First-principles data

Crystal; Symmetry; Case; Method; Remark; Result
In₃GaP₃Sb; Amm2, #38; (010) facet, 20.9-Å-thick slab; mBEEF; -; calculated band gap 0.4 eV
LaCo₂Zn₅; -; slab model of the (010) surface, ≈7-Å-thick layer, indices in the ordered crystal's lattice basis; DFT (PBEsol); -; "lattice constant a 3.858 angstrom; b lattice parameter 8.927 angstrom; average nearest-neighbour interatomic distance 2.451 angstrom; z_max − z_min of the atomic positions 6.085 angstrom"
hexagonal C40 TiSi₂; -; (0001) facet, 10.9-Å-thick slab; DFT-LDA; -; specific surface energy 2.1 J m⁻²
La3RhPt2Sn3; P-62m; (10-10) surface, 6.6 Å film; DFT (PBEsol); -; E_vac − EF 2.8 eV
IrRhCoAl3; P4mm; (110) surface, 6.2 Å film; HSE06 hybrid DFT; doubtful; E_vac − EF 4.8 eV
La₂Te₃MoO₁₂; Pnma, #62; Sb at the Te position (6-fold site), substitution level 1/12; DFT (PBEsol); -; total magnetic moment per cell 1 Bohr magnetons
SrAuBi; F4̄3m, #216; (110) facet, 12.5-Å-thick slab; HSEsol; -; calculated Eg^dir 0.373 eV
Zr₇Te; Fm3̄m, #225; neutral Te-site vacancy, 32-atom supercell; r2SCAN meta-GGA; -; "average outward relaxation of the first-neighbor shell around the defect 0.025 angstrom; max. displacement of host atoms 0.025 angstrom"
Ga₄Se₃S; Pmc2₁, #26; neutral Ga-site vacancy (site 2 of 4), 32-atom supercell; HSE06+D3(BJ); doubtful: the run may have ended in a false, metastable or unconverged electronic or spin state; "calculated widest gap in the density of states around EF 1.484 eV; calculated gap between the highest occupied and lowest unoccupied levels 0.000 eV; total magnetic moment per cell 0.250 Bohr magnetons; largest local spin magnetic moment μ_spin 0.096 Bohr magnetons"
Cs₂SnZn₂Te₄; C2/m, #12; (010) facet, 6.7-Å-thick slab; N12-SX; -; ionisation energy 3.1 eV
Mg₆ZnGa; I4/mmm, #139; -; DFT (PBEsol); doubtful; mean density of states in a window of roughly ±0.4 eV centred on EF 0.374 states/eV per atom
Ca₂Sn₂AsP; P4mm, #99; (110) facet, 11.8-Å-thick slab; BEEF-vdW; -; E_vac − EF 4.0 eV
ThBrCl; P2₁/m, #11; Se at the Br position, substitution level 1/8; r²SCAN+D4+SOC; -; substitutional energy 0.6 eV
ScBi2AlO6; P21/c; Cd substituting for Bi, 1 in 8; vdW-DF3-opt1; -; "calculated widest gap in the density of states around EF 2.943 eV; calculated gap between the highest occupied and lowest unoccupied levels 0.000 eV"
Pt2CuAl; P4/mmm; -; DFT (PBEsol); -; V/N 14 Å3/atom
WIr; -; slab model of the (110) surface, thickness ≈ 8 Å, indexed as {100} in the underlying cubic cell, Ni substituted for the outermost Ir; DFT (PBEsol); -; "average nearest-neighbour interatomic distance 2.557 angstrom; z_max − z_min of the atomic positions 5.449 angstrom; nearest-neighbour separation between a substitutional atom and the host film 2.547 angstrom"